| Formula | Space group | Case | Functional | Remark | Highest phonon wavenumber at q = 0 (without LO–TO splitting) [1/cm] |
|---|---|---|---|---|---|
| AlIn3P2AsSb | No. 1 | - | HISS | without LO-TO splitting | 418 |
| AlBN2 | No. 31 | at 4 GPa | DFT (PBEsol) | without LO-TO splitting | 1009 |